Computed values

At the GFN1-xTB (tight binding) level, B$_{3}$AlP$_{4}$ in P$\bar{4}$m2 shows a shear modulus (Hill average) of 82.14 GPa, a Young's modulus (Hill average) of 202.8 GPa, an elastic constant C11 of 257.5 GPa, an elastic constant C12 of 39.98 GPa, an elastic constant C13 of 78.81 GPa and an elastic constant C33 of 237.4 GPa.

According to PW91, BaZnOSe in Pm (+3% (001) biaxial strain, out-of-plane dimension fixed) has a mean electron effective mass of 0.36 m_e.